Calculated properties

Q: What does PBEsol on HSE06 geometries give for Mn on Ga's site next to Sc on Ga's site in wurtzite GaN in P63mc (charge +1, spin 3/2, about Cs symmetry, nucleus: Ga with 4 N at 1.93 to 2.01 Å, 3.15 Å from the atom with the most spin, mean of 2 alike) (remark: the isotropic part lacks core polarization)?
A: The isotropic hf interaction constant a of ⁶⁹Ga is 23.2 MHz and the ⁶⁹Ga anisotropic hyperfine parameter b (A∥ = a + 2b) is 1.63 MHz.

Q: What does HSE06 ΔSCF give for an O atom (bonded to 1 Ga at 1.89 Å, 2 Zn at 2.00 to 2.02 Å and 1 Hf at 2.32 Å; 2.8 Å from the defect's centre; 0.6 Å into the amorphous InGaZn4O7 from the interface) at an O vacancy with 2 N in place of 2 O beside it (charge 0; 1.1 Å into the amorphous InGaZn4O7 from the interface) in a stack of amorphous InGaZn₄O₇ with an amorphous HfO₂ overlayer (remark: atoms' shifts narrowly missed their lab check; one small model of the interface; includes a wider rearrangement of the stack)?
A: The O 1s core-electron binding energy shift (ΔCEBE), zeroed at the interior average of the amorphous InGaZn₄O₇ film without the defect is -0.59 eV.

Task: estimate the HSE06 result for the Be-Ti pair (Be_Si–Ti_Si) in 4H-SiC (lowest formation energy configuration for each q) (remark: the spin is unsure; not checked against measurements).
Answer: acceptor ionization energy (0/-1) 0.47 eV, pressure coefficient of the (0/-1) transition level relative to the valence band maximum 4 meV/GPa and pressure derivative of the (0/-1) level depth below the conduction-band minimum -2 meV/GPa

Task: estimate the rev-vdW-DF2 result for Fe_3 cluster on monolayer WS₂ (most stable configuration found, no reaction with the surface) (remark: the same calculation in r2SCAN+rVV10 missed its lab check; rests on an intact structure that is metastable against reacting with the surface; the flat form isn't level).
Answer: energy gain per atom on clustering of isolated adatoms (positive if clustering is favorable) 0.61 eV, detachment energy of one atom to an isolated adatom 1.25 eV, per-atom energy with the bulk metal as zero 2.47 eV and average energy per atom needed to remove all atoms of the cluster from the surface to vacuum as free atoms 2.57 eV

Q: What does LAK on r2SCAN geometries give for an O atom (bonded to 1 In and 2 Ga; 2.65 Å from the defect) at interstitial H (charge -1; as a hydroxyl; nearest metals Ga at 2.3 Å, Ga at 2.5 Å, In at 2.6 Å, In at 3.1 Å and In at 3.2 Å) in amorphous In-Ga-Zn-O (In:Ga:Zn = 3:2:1) (remark: such values missed their lab check; a learned potential made the glass; metals trap two of the electrons, and in HSE06 such forms are almost never as stable as charge +1; includes a lasting rearrangement of the glass)?
A: The oxygen-17 quadrupolar coupling C_Q is 5.12 MHz.

Q: What does HSE06 on r2SCAN geometries give for a Ga atom (bonded to 5 O; 3.24 Å from the defect) at an O vacancy (charge 0; the missing O was bonded to 1 Ga and 3 Zn; nearest metals Zn at 1.6 Å, Zn at 1.6 Å, Zn at 1.9 Å, Ga at 2.2 Å and Ga at 3.2 Å) in gallium zinc oxide (amorphous, 1 Ga per 1 Zn) (remark: such values missed their lab check; a learned potential made the glass)?
A: The ⁷¹Ga quadrupolar coupling constant C_Q is -24.5 MHz.

Q: What does ωB97M-V//r2SCAN+rVV10 give for the reaction Al* + TMEDA(g) → Al(TMEDA)* (TMEDA = tetramethylethylenediamine) at a top Al atom (originally bonded to 5 F) on amorphous AlF₃ (1.39 nm² supercell) (remark: not checked against measurements; a state may be metastable; one site of one small amorphous model)?
A: The reaction energy of the ligand uptake step is -2.16 eV.

Task: estimate the rev-vdW-DF2 result for the reaction AlH(CH3)2* → Al(CH3)2* + H* on Al-terminated RuAl(100) precovered with 6.5 CH3 per nm² (1.07 nm² cell) (remark: this method puts whole depositions too far uphill; the layer rearranges into a higher form than its reference, and a lower one may exist; an adsorbed state may be short-lived).
Answer: ΔE_rxn (species adsorbed separately) 0.55 eV